Si3Ge:Zn (P-4m2, [Zn] = 7.5×10²⁰ cm⁻³, 2.08% of Si sites) (chemically ordered alloy, neutral supercell dopants, site coordinated by 2 Si + 2 Ge, host r2SCAN lattice constants, mm2 site symmetry, SOC neglected) was studied in r²SCAN (remark: not checked against measurements; another form is close in energy, and other methods may prefer it), where its spectral weight kept by the unfolded band (at the Fermi surface) equals 61 %, its share of the band on Zn (at the Fermi surface) equals 9.5 % and its share of the band on the replaced atom before doping (at the Fermi surface) equals 1.4 %.
AlAs (F-43m) with Cd on 6.25% of the Al sites (1.4×10²¹ cm⁻³) (periodic array of neutral dopants, at the undoped r2SCAN lattice, no spin-orbit coupling) was studied in HSE06 on r2SCAN geometries (remark: not checked against measurements), where its spectral weight kept by the unfolded band (at the Fermi surface) equals 64 %, its share of the band on Cd (at the Fermi surface) equals 7.3 % and its share of the band on the replaced atom before doping (at the Fermi surface) equals 1.1 %.
AlAs:Si (F-43m, N_Si = 6.8×10²⁰ cm⁻³, 3.12% of As sites) (periodic dopants in charge state q = 0, undoped lattice parameters from r2SCAN, w/o SOC) was studied in LAK on r2SCAN geometries (remark: not checked against measurements), where its spectral weight kept by the unfolded band (at the Fermi surface) equals 70 %, its share of the band on Si (at the Fermi surface) equals 12 % and its share of the band on the replaced atom before doping (at the Fermi surface) equals 2.5 %.